PBEsol gives tetratantalum hafnium pentacarbide (HfTa4C5) in C2/m a ΔH_f of -0.77 eV per atom.

PBE predicts that ordered InAs0.75Sb0.25 in I-42m (remark: doubtful: it includes the strain energy of another functional's geometry) has a ΔH_f of -0.20 eV per atom.

SevenNet-l3i5 (machine-learned potential) gives B19 TiPd a ΔH_f of -0.57 eV per atom.

WC gives CdMg3S3Se in R3m a ΔH_f of -1.25 eV per atom.